rutile GeO2 in P42/mnm, (001) surface, 4.4 Å film by DFT-PBE -> mean distance to the nearest neighbour 1.795 Å, distance between the film's outermost nuclei 3.283 Å, shortest distance between two atoms 1.771 Å
rutile MgF2 in P42/mnm, (110) surface, 13.1 Å film by DFT-PBEsol -> calculated smallest direct gap 5.970 eV; vs experiment: bulk MgF2 (P42/mnm): band gap = 12.2 eV